DFT results

1. MnNiAs (P-62m): r2SCAN meta-GGA D_calc 7.64 g/cm3, electronic DOS g(EF) 0.39 per eV per atom
2. PbCl2·2H2O (P1): r2SCAN+rVV10 atomic volume 15.4 Å^3/atom
3. double perovskite LiLa2NbO6: HSE06 hybrid DFT magnetic moment per atom 0.00 Bohr magnetons per atom
4. Li11Ga3 (P2/m): DFT (PBE) magnetic moment per atom 0.00 Bohr magnetons per atom